Simulation summary

Compound & Space group & System & Theory & Remark & Result & measured \\
\hline
Hf2ZrTiO8 & P-42m & +1.5% uniaxial strain along [100], other dimensions held & DFT (LDA) & doubtful & hole conductivity effective mass (directional harmonic mean) 2.304 mₑ & - \\
Ge2SiN4 & I-42d & -2% biaxial strain in the (001) plane & DFT-PBEsol & doubtful & hole conductivity effective mass (directional harmonic mean) 1.383 mₑ & - \\
Sc4N3F3 & C2 & +2% uniaxial strain along [100] & DFT-PBE & - & hole conductivity effective mass (directional harmonic mean) 2.048 mₑ & - \\
TiHfSi2O8 & I-4m2 & -2.4% biaxial strain in the (001) plane & DFT-PBEsol & - & hole conductivity effective mass (directional harmonic mean) 1.767 mₑ & - \\
CaC2-type barium dioxide & - & +2% uniaxial strain along [100] & optB88-vdW & - & hole conductivity effective mass (directional harmonic mean) 2.974 mₑ; strain energy 2.128 meV atom⁻¹; applied uniaxial stress (σ > 0 for tension) 2.002 GPa & - \\
GaB2N3 & R32 & - & DFT (LDA) & doubtful & hole conductivity effective mass (directional harmonic mean) 0.896 mₑ & - \\
SnSiO4 & P21 & - & DFT-PBE & doubtful & hole conductivity effective mass (directional harmonic mean) 5.320 mₑ & - \\
InAlSc4N6 & Pm & - & DFT-r2SCAN & doubtful & hole conductivity effective mass (directional harmonic mean) 0.681 mₑ & - \\
trisodium trithioarsenite & R3c & - & DFT-PBEsol & - & hole conductivity effective mass (directional harmonic mean) 1.222 mₑ & - \\
HgCd2S3 & P3m1 & +1% biaxial strain in the (0001) plane & DFT-PBE & - & hole conductivity effective mass (directional harmonic mean) 0.137 mₑ; strain energy 1.250 meV atom⁻¹; mean in-plane stress (negative in compression) 0.902 GPa & - \\
baddeleyite-type titanium(IV) oxide & - & - & DFT-PBEsol & doubtful & hole conductivity effective mass (directional harmonic mean) 1.281 mₑ & TiO2 (anatase, I41/amd): hole mass 0.8 m_e (298 K) \\
beta-TaNO & - & - & DFT (LDA) & doubtful & hole conductivity effective mass (directional harmonic mean) 1.210 mₑ & - \\
Al3GaIn2N6 & Cm & -1.2% uniaxial strain along [100] & DFT-PBEsol & doubtful & hole conductivity effective mass (directional harmonic mean) 0.654 mₑ & - \\
MgCdZn2S4 & P3m1 & -3% uniaxial strain along [0001] & DFT-PBEsol & - & hole conductivity effective mass (directional harmonic mean) 0.469 mₑ; strain energy 5.054 meV atom⁻¹; applied uniaxial stress (σ > 0 for tension) -2.507 GPa & - \\
1T-vanadous chloride & P-3m1 & - & DFT-r2SCAN & not the ground state; doubtful & hole conductivity effective mass (directional harmonic mean) 6.441 mₑ & - \\
GaScYN3 & C2/m & - & optB88-vdW & - & hole conductivity effective mass (directional harmonic mean) 0.440 mₑ & - \\
Al2GaInO6 & Cm & - & mBJ & - & hole conductivity effective mass (directional harmonic mean) 3.550 mₑ & - \\
stannic fluoride & I4/mmm & +1.6% biaxial strain in the (001) plane, other dimensions held & SCAN & - & hole conductivity effective mass (directional harmonic mean) 3.236 mₑ & - \\
La2PbZrO6 & R32 & - & DFT-PBEsol & - & hole conductivity effective mass (directional harmonic mean) 2.094 mₑ & - \\
NbInC2 & P63mc & -3% biaxial strain in the (0001) plane & DFT-PBEsol & - & hole conductivity effective mass (directional harmonic mean) 1.079 mₑ; strain energy 24.77 meV atom⁻¹; mean in-plane stress (negative in compression) -8.806 GPa & - \\
Sr2SnGeF8 & P4mm & - & rVV10 & - & hole conductivity effective mass (directional harmonic mean) 5.335 mₑ & - \\
NbTaLi2O6 & P4/m & - & DFT-r2SCAN & - & hole conductivity effective mass (directional harmonic mean) 1.753 mₑ & - \\
BST 50/50 & P4mm & +3% biaxial strain in the (001) plane, other dimensions held & DFT-PBEsol & doubtful & hole conductivity effective mass (directional harmonic mean) 1.232 mₑ & - \\
ZrHfS3Se & P3m1 & +2% uniaxial strain along [0001], other dimensions held & DFT (LDA) & doubtful: the gap is so narrow that the bands may be inverted & hole conductivity effective mass (directional harmonic mean) 0.275 mₑ & - \\